Calculated properties

crystal; symmetry; system; theory; remark; result
MoO8V2; No. 35; (001)-plane biaxial strain: -1%; DFT (PBEsol); without LO-TO splitting; ω_max(Γ) 989 cm⁻¹
InO4Sr2; No. 139; -; SevenNet-0 (machine-learned potential); -; "polycrystalline shear modulus in the Voigt-Reuss-Hill approximation 43.18 GPa; E_VRH 113.6 GPa; C11 169.9 GPa; C12 56.61 GPa; C13 68.41 GPa; C33 205.2 GPa"
AuGe2Zr; No. 129; -; OFR2; -; DOS near E_F (about ±0.2 eV) 0.412 states/eV per atom
NOSb; No. 24; -; hybrid DFT (HSE06); -; "density 4.088 g/cm3; mean NN distance 1.927 angstrom; a-axis lattice constant 5.357 angstrom; lattice constant b 5.831 angstrom; c-axis lattice parameter 7.893 angstrom; ⟨d⟩ from the Sb site to its 4 NNs 1.928 angstrom"
CsF5RbSb; No. 38; +1.6% (100) biaxial strain, out-of-plane dimension fixed; N12; -; calculated energy band gap 5.0 eV
PtTiZr; No. 74; -; PET-OMAD-S (machine-learned potential); -; cell volume per atom 17 Å3/atom
GaNi6Si; No. 123; -; DFT (PBEsol); -; net spin moment 0.1 μB per atom
stannite copper zinc germanium selenide; No. 121; ε_[100] = -3.6%, uniaxial; DFT-LDA; without LO-TO splitting; ω_max(Γ) 269 cm⁻¹
BaCaCdO3; No. 63; -; SevenNet-l3i5 (machine-learned potential); -; lowest optical phonon frequency at Γ (imaginary shown as negative) -36.97 cm⁻¹
GeS4Se2V2; No. 164; -; rVV10; -; "C13 15.89 GPa; C33 43.48 GPa; C44 11.46 GPa; largest atomic spin magnetic moment 0.972 μB; ν_H 0.249"
Al2NiS4; No. 12; -; rVV10; -; cell volume per atom 20 Å3/atom
Al2SeY2; No. 166; -; HSE12; -; calculated energy band gap 0.0 eV
Mg6GeO8; Fm-3m; at 3 GPa; PET-OMat-S (machine-learned potential); -; cell volume per atom 10 Å3/atom
Hf2ZrTi3Al6; C2/m; -; LAK; -; calculated energy band gap 0.0 eV
PH4Br (phosphonium bromide); No. 129; shear strain of +4.5% between the [100] and [001] directions; rVV10; without LO-TO splitting; ω_max(Γ) 2384 cm⁻¹
Ir2RuW; No. 139; -; WC; -; "DOS near E_F (about ±0.2 eV) 0.694 states/eV per atom; mean Fermi velocity ⟨v_F⟩ 4.588 10⁵ m/s"